DFT results

HSE06 on r²SCAN geometries gives an O atom (bonded to 2 Ga and 1 Zn; 3.09 Å from the defect) at an O vacancy holding one H (charge +1; as H on metal; the missing O was bonded to 1 In, 1 Ga and 1 Zn; nearest metals Ga at 1.8 Å, Zn at 1.9 Å, In at 2.2 Å, Zn at 3.2 Å and Ga at 3.2 Å) in amorphous InGaZnO<sub>4</sub> generated with a cooling rate of 270 K/ps (remark: such values missed their lab check; a learned potential made the glass) a ¹⁷O quadrupolar coupling constant C_Q of 4.00 MHz.
r²SCAN + SOC + Boltzmann transport with a constant mean free path predicts that In<sub>4</sub>Rh<sub>2</sub>Sc<sub>5</sub> in Pbam (at the r2SCAN equilibrium geometry, lattice constants ordered c < a < b) (remark: the same calculation in r2SCAN missed its lab check; a component's sign depends on the scattering that is assumed; so anisotropic that a polycrystal's value can lie far from the mean) has an ordinary Hall coefficient for B ∥ a and ω<sub>cτ</sub> ≪ 1 at 295 K (R<sub>H</sub> < 0 for electrons) of 0.454 ×10⁻¹⁰ m³/C, an ordinary low-field Hall coefficient R<sub>H</sub> for B ∥ b at 295 K (negative for electrons) of 1.31 ×10⁻¹⁰ m³/C, an ordinary weak-field Hall coefficient at 295 K with the field along the c axis (negative for electron-like carriers) of -5.91 ×10⁻¹⁰ m³/C and a direction-averaged initial slope dρ_H/dB of the ordinary Hall resistivity at 295 K (negative if electron-like) of -1.38 ×10⁻¹⁰ m³/C.